DFT results

Q: What does HSE06@PBE give for the (010) surface of Si2GeN4 in P21/m (7.4 Å film)?
A: The EA is 4.4 eV.